Compound  Case  Method  Remark  Result
low quartz (SiO2)  V_O defect, charge -1, spin 1/2, about C1 symmetry, nucleus: O with 2 Si at 1.58 to 1.70 Å, 1.7 Å from the atom with the most spin  DD-PBE0 on HSE06 geometries  a lower, rearranged state exists  isotropic ¹⁷O HFCC -110 MHz; anisotropic part b of the ¹⁷O hyperfine interaction (A∥ = a_iso + 2b) -9.64 MHz; eQV_zz/h at the ¹⁷O nucleus -5.16 MHz; ∫(ρ↑ − ρ↓) dV over the atom's Voronoi cell 0.078 electrons
H_i in low-density a-InGaZnO4 (ρ = 5.24 g/cm³)  q = +1, O–H group with O–In = 2.17, 2.17 Å and H···O = 2.17 Å to the next O  r²SCAN  a learned potential made the glass; this method's wavenumbers just missed their lab check  harmonic wavenumber of the O–H stretching mode 3638 cm^-1; oxygen–hydrogen bond length 0.973 Å; net atomic charge of H from Bader analysis 0.59 e
BC* → B* + C* on the Ru(10-15) surface  -  r2SCAN+rVV10//rev-vdW-DF2  not checked against measurements  ΔrE for separately adsorbed species -0.20 eV
amorphous HfO2 surface with an F coverage of 6.7 nm⁻²  reaction Hf(OCH3)4* → Hf vacancy + Hf(OCH3)4(g) at a top Hf atom (originally bonded to 5 F and 1 O), 1.19 nm² supercell  ωB97M-V//r2SCAN+rVV10  not checked against measurements; one patch of a glass that a learned potential made; the surface is metastable, as it has a lower form  desorption energy of the etching product 5.67 eV
thermal ALD of Mo on Mo(110) from Mo((CH3)3CN)2Cl2, then AlH3(N(CH3)3)  doses: 10 Pa for 2 s then 100 Pa for 10 s, with 5 s purges  a mean-field microkinetic model on r2SCAN+rVV10//rev-vdW-DF2 (worse than guessing on published processes)  this model missed its lab check; the model has no sink for the precursor's carbon, so any that stays limits growth; no growth of Mo, with solid C favoured; that may be false, as this functional puts deposition too far uphill; the co-reactant alone keeps depositing its own metal; not yet steady  net per-cycle Mo growth at 100 °C 0.0056 atoms/nm²
initially bare a-Al2O3 with 14.4 HF adsorbed per nm²  reaction HF(g) → HF(surface, split or whole), 1.11 nm² supercell  RPBE//r2SCAN+rVV10  not checked against measurements; a rebuilt layer, which a real surface needn't reach; one patch of a glass that a learned potential made; the slab may be too thin  ΔEr averaged over coverage from 0 to this value -0.97 eV; mean reaction energy between 9.9 nm⁻² and this coverage -0.69 eV
Si(110), with one H on each top Si atom, after replacing 7.2 H per nm² by Cl  reaction H(surface) + 1/2 Cl2(g) → Cl(surface) + 1/2 H2(g), 1.25 nm² cell  r2SCAN+rVV10  this method missed its lab check on metals  ΔEr averaged over coverage from 0 to this value -1.68 eV